Simulation summary

Within r2SCAN, ordered In0.375Ga0.125Al0.5Sb0.375As0.625 [No. 6] is found to have a volume of 27 Å³ per atom.

Within HSE06, Zn substituting for Al in Ti5Al2C3 [R-3m] (1 in 8) is found to have a density of states within about 0.4 eV of the Fermi level of 0.269 states/eV per atom.